Calculated properties

CoMnSb6 (space group C2/m), neutral Mn vacancy (V_Mn), 32-atom cell
functional: r²SCAN
DOS near E_F (about ±0.4 eV): 0.348 states/eV per atom
spin polarisation near the Fermi level: -37.37 %
total magnetic moment per cell: 7.358 μB
largest on-site spin moment: 2.905 μB